When V substituting for Cr in K2BaCr2O8 [R-3m] (1 in 4) is calculated with r²SCAN, the total spin moment per cell is 1 μB and the highest spin moment of any atom is 0.309 μB.